DFT results

clean tungsten (110) surface, reaction Hf(OtBu)4 → Hf(OtBu)3* + OtBu* (Hf(OtBu)4 = tetrakis(tert-butoxo)hafnium) at a full inhibitor layer of butanal (bound by butanal → C4H7O* + ½ H2; 4.0 per nm²), in-plane cell area 1.48 nm², pressure of the gas 10 Pa by transition-state theory on rev-vdW-DF2//r²SCAN+rVV10 (remark: not checked against measurements; from a constrained structure, not a true saddle; with estimated vibrations) -> log10(k/s⁻¹) from the adsorbed state at 250 °C -43.6
gaseous AlH3(py), name: trihydrido(pyridine)aluminium by ωB97X-D3(BJ) -> E_ZPE 3.063 eV
zincblende SiGe, interstitial C atom, an ordered alloy, charge +1, C2v symmetry by HSE06 at r²SCAN's lattice -> C–Si separation averaged over 2 neighbours of the defect's carbon atom (64-site supercell, single-k-point sampling) 1.840 angstrom
CHNH2* dissociation to CHNH* + H* on the Ti5Si3(0001) surface exposing both Si and Ti by optB88-vdW//rev-vdW-DF2 (remark: not checked against measurements; the program warned about an electronic state) -> ΔE_rxn (species adsorbed separately) -1.73 eV
strontium-doped HfO2 in the polar Pca2_1 phase, Sr on 3.12% of cation sites with compensating V_O on 1.56% of O sites, (001)-oriented film at +2% biaxial strain, single Hf31SrO63 special quasirandom structure by DFT-LDA (remark: not checked against measurements) -> tr(ε^S)/3 (static, relative) 23.4, clamped out-of-plane dielectric constant of the film (static) 23.3, average high-frequency dielectric constant ε∞ 5.09, static relative permittivity εr along the long axis a at constant strain 20.8, ε22(0), electronic plus ionic, at fixed strain 26.0, static dielectric tensor component ε33 at fixed strain, with 3 along the polar axis c 23.3
CH3CCH on the (10-11) surface of ruthenium by r²SCAN+rVV10//rev-vdW-DF2 (remark: the same calculation in rev-vdW-DF2 missed its lab check on binding energies) -> harmonic ΔG_ads at 200 °C, 10 Pa -2.35 eV, harmonic ΔG_ads at 300 °C, 10 Pa -2.09 eV, harmonic ΔG_ads at 400 °C, 10 Pa -1.83 eV
amorphous Ga-Zn-O with Ga:Zn = 1:5, O atom (bonded to 1 Ga and 2 Zn; 2.70 Å from the defect) at interstitial H (charge -1; as H on metal; nearest metals Zn at 1.7 Å, Zn at 2.0 Å, Zn at 2.2 Å, Zn at 3.0 Å and Ga at 3.2 Å) by r2SCAN meta-GGA (remark: such values missed their lab check; a learned potential made the glass; usually not the lowest form at this charge) -> ¹⁷O quadrupolar coupling constant C_Q 4.84 MHz, ηQ 0.50
aluminum (110) surface, bare before adsorption, with 4.4 × 10¹⁴ F atoms/cm² adsorbed, surface unit cell of 0.90 nm² by r²SCAN+rVV10 (remark: a rebuilt layer, which a real surface needn't reach) -> mean Bader atomic charge qB of added F bonded to 2 neighboring Al, one or more of them over 0.6 Å higher than the F -0.96 e, average distance between added F and its bonded Al neighbors (2 in all, at least one more than 0.6 Å above it) 1.806 angstrom
substitutional fluorine impurity (F_O) in amorphous In-Ga-Zn-O of composition In:Ga:Zn = 3:1:1, fourfold-coordinated O site, originally 1.86 Å from Ga, 2.06 Å from Zn, 2.34 and 2.48 Å from two In by HSE06 hybrid DFT (remark: a learned potential made the glass; not checked against measurements; one site in one model) -> (+1/-1) CTL below the CBM -1.20 eV
the reaction MoH2Cp2* → MoHCp2* + H* on Si-terminated Mo3Si(110) by RPBE//rev-vdW-DF2 -> transition-state energy referenced to the vapor-phase reactant 0.48 eV
ZnInGaO4 (space group R3m, #160), Ti atom occupying a Zn lattice site, ordered model, q = +2, n_def = 1×10²⁰ cm⁻³, without phonon-carrier scattering by HSE06 (partly with r²SCAN force constants) + T-matrix and Boltzmann transport (remark: the same calculation in r2SCAN missed its lab check on dopants that give free carriers; the real, disordered material conducts heat much less well) -> mean phonon-defect scattering rate at 0.5 THz (mass perturbation only) 0.00034 ns⁻¹, mean phonon-defect scattering rate at 1 THz (mass perturbation only) 0.0057 ns⁻¹, mean phonon-defect scattering rate at 1.5 THz (mass perturbation only) 0.031 ns⁻¹, mean phonon-defect scattering rate at 2 THz (mass perturbation only) 0.11 ns⁻¹, mean phonon-defect scattering rate at 3 THz (mass perturbation only) 1.5 ns⁻¹, mean phonon-defect scattering rate at 4 THz (mass perturbation only) 5.8 ns⁻¹
SiO2 (space group P3121), α-quartz structure, in shear on (0001) along [-12-10], other stresses relaxed by r2SCAN meta-GGA (remark: the indices depend on the axes' setting, which may be turned 180° about c from the usual one; past the first instability in r2SCAN) -> lowest Γ-point optical mode frequency at a shear strain of 14% (imaginary frequencies given as negative) 1.95 THz
OH/NH-covered β-Si3N4(0001), with 6.0 OH nm⁻² and 6.0 NH nm⁻², reaction N-H* + Ru(dmpd)2 → N-Ru(dmpd)* + Hdmpd (Ru(dmpd)2 = bis(2,4-dimethylpentadienyl)ruthenium), in-plane cell area 1.50 nm², pressure of the gas 10 Pa by transition-state theory on ωB97M-V//r²SCAN+rVV10 (remark: r2SCAN+rVV10 missed its lab check on sticking probabilities; a higher saddle may lie on the way; the slab has a lower form; with estimated vibrations) -> log10(k/s⁻¹) from the adsorbed state at 250 °C -10.2
calcium- and tin-codoped wurtzite GaN, with 12.5% and 12.5% of cation sites occupied, respectively, zero stress, one Ga36Ca6Sn6N48 special quasirandom structure (SQS) by r2SCAN meta-GGA (remark: not checked against measurements) -> piezoelectrically stiffened longitudinal sound velocity along the c axis 7.11 km s⁻¹
tetragonal-phase (P4mm) PbZr0.5Ti0.5O3(001) with SrO-terminated SrRuO3(001) top and bottom contacts shorted together, 17 cation planes thick, ending in (Zr,Ti)O2, ordered alloy, cubic perovskite SrRuO3 strained to fit the film, abrupt single-domain model by RPBE on r²SCAN+rVV10 geometries (remark: the same calculation in r2SCAN+rVV10 missed its lab check; sensitive to spin; a band edge is near the Fermi level in r2SCAN+rVV10, so carriers may spill into the film; includes any change in the interface's bonding) -> change in the interfacial barrier EC − EF on ferroelectric switching (P away from minus toward the electrode) 1.86 eV
the gas-phase reaction SnCl4(PMe3) → SnCl4 + PMe3 by r²SCAN-D4//PBE0-D3(BJ) (remark: not checked against measurements) -> enthalpy of bond dissociation at 298 K 92.2 kJ mol⁻¹
gaseous SnH2(OMe), name: dihydrido(methoxo)tin by binary-encounter-Bethe (BEB) theory on Hartree-Fock orbitals with an ωB97M-V threshold (remark: not checked against measurements) -> total electron-impact ionization cross section at 10 eV 0.271 Å², total electron-impact ionization cross section at 12 eV 0.594 Å², total electron-impact ionization cross section at 15 eV 1.63 Å², total electron-impact ionization cross section at 20 eV 3.61 Å², total electron-impact ionization cross section at 30 eV 6.46 Å², total electron-impact ionization cross section at 50 eV 8.60 Å²
wurtzite ZnO (space group P63mc), Ga on Zn's site, charge +1, no free-carrier scattering, 1e20 defects/cm³, averaged over directions by PBEsol (partly with r²SCAN force constants) + T-matrix and Boltzmann transport (remark: the same calculation in r2SCAN missed its lab check on dopants that give free carriers; the defect's scattering is probably a little low) -> 300 K lattice thermal conductivity with phonon MFPs boundary-limited to 20 nm 9.79 W/mK, 300 K lattice thermal conductivity with phonon MFPs boundary-limited to 100 nm 19.2 W/mK, 300 K lattice thermal conductivity with phonon MFPs boundary-limited to 1000 nm 31.8 W/mK
short-circuited Ag/KNbO3/Ag heterostructure (tetragonal P4mm film, all layers (001)-oriented), 17 cation planes thick, ending in NbO2, fcc Ag strained to fit the film, abrupt single-domain model, polarity named as it started, at the interface that the polarization points away from by r²SCAN+rVV10 (remark: not checked against measurements; the film lost most of its polarization as it relaxed) -> interlayer spacing between the last cation layer of the film and the first electrode layer 2.72 angstrom, vertical buckling in the electrode's terminating layer at the interface 0.00 angstrom, σ_Bader (electrode half next to the interface) 0.64 e/nm², mean Bader charge on the outermost oxygen atoms of the film -1.22 e, greatest out-of-plane protrusion of the film's O atoms past its interfacial cation layer 0.24 angstrom
clean beta-phase Mo2N(001) substrate after MoO2Cl2 adsorption, molecular adsorbate, areal density 0.69 nm⁻² by r²SCAN+rVV10 (remark: the surface is metastable, as it has a lower form) -> deformation energy of the surface 0.80 eV, E(adsorbate in adsorbed geometry) − E(relaxed free adsorbate) 4.98 eV, E_int between the deformed adsorbate and surface -11.55 eV, adsorption energy contribution from nonlocal vdW correlation -0.68 eV, adsorption-induced change in zero-point energy 0.03 eV, highest harmonic wavenumber of the adsorbate 727 cm⁻¹
the gas-phase reaction Ti(OMe)4(NH2Me) → Ti(OMe)4 + MeNH2 by ωB97M-V//PBE0-D3(BJ) (remark: not checked against measurements) -> enthalpy of bond dissociation at 298 K 56.6 kJ mol⁻¹, reaction Gibbs free energy at 298 K and 1 bar 5 kJ mol⁻¹, reaction Gibbs free energy at 500 K and 1 bar -29 kJ mol⁻¹, reaction Gibbs free energy at 700 K and 1 bar -62 kJ mol⁻¹
diamond cubic Si (space group Fd-3m), interstitial H next to interstitial O, charge 0, spin 1/2, about Cs symmetry, nucleus: Si with 1 H at 1.72 Å and 3 Si at 2.32 Å, with the most spin by DD-PBE0 on HSE06 geometries (remark: this charge is never the stable one; probably depends on the cell's size; the isotropic part lacks core polarization) -> ²⁹Si Fermi contact term -57.4 MHz, axial component b of the ²⁹Si hyperfine tensor (A∥ = a + 2b) -23.2 MHz
the fcc Cu(111) / 7.5 N atoms per nm² / fcc Cu(111) junction, listed from the bottom up, close-packed rows parallel, the two leads twinned by LAK + Landauer transport (remark: the same calculation in r2SCAN missed its lab check on sharp joins of pure metals; an idealized interface; a lower structure may exist) -> RA product 1.49 fΩ m², mean electron reflection probability 62.5 %, conductance per area from the Landauer formula 0.4193 ×10¹⁵ S/m²
the gas-phase ion-pair formation e⁻ + CoMe(CO)4 → CoMe(CO)3⁻ + CO⁺ + e⁻ by PBE0-D3(BJ)//ωB97X-D3(BJ) (remark: not checked against measurements; the double hybrid and the other functionals disagree) -> Eth (thermochemical, 0 K) 13.59 eV